cubic GaAs, (Si(Ga) + O(As)) complex, charge -1, spin 1/2, about Cs symmetry, nucleus: As with 4 Ga at 2.44 to 2.68 Å, 2.68 Å from the atom with the most spin, mean of 2 alike by PBEsol on HSE06 geometries (remark: this charge is never the stable one; not a gapped ground state in this method; the isotropic part lacks core polarization; in a test radical the isotropic part was over 25% off the all-electron value) -> isotropic hyperfine coupling to arsenic-75 199 MHz, axial component T of the As-75 hyperfine tensor (A∥ = a_iso + 2T) 8.55 MHz
α-GaN, (Fe(Ga) + As(N)) complex, charge 0, spin 5/2, about C3v symmetry, nucleus: As with 3 Ga at 2.27 Å and 1 Fe at 2.30 Å, part of the defect, 2.3 Å from the atom with the most spin by r2SCAN on HSE06 geometries (remark: the isotropic part lacks core polarization; in a test radical the isotropic part was over 25% off the all-electron value) -> isotropic hyperfine coupling to arsenic-75 74.6 MHz, axial component T of the As-75 hyperfine tensor (A∥ = a_iso + 2T) 9.51 MHz